Simulation summary

[DFT-PBEsol] Heusler TiCo2Sn in Fm-3m, (110) surface, 6.4 Å film: average distance from each atom to its closest neighbor = 2.491 angstrom, separation of the film's two opposite outermost atomic planes = 4.700 angstrom, shortest nearest-neighbor distance = 2.418 angstrom
[DFT-PBEsol] CeAgCd2 in Fm-3m, (110) surface, 5.0 Å film: average distance from each atom to its closest neighbor = 3.035 angstrom, separation of the film's two opposite outermost atomic planes = 3.167 angstrom, shortest nearest-neighbor distance = 3.024 angstrom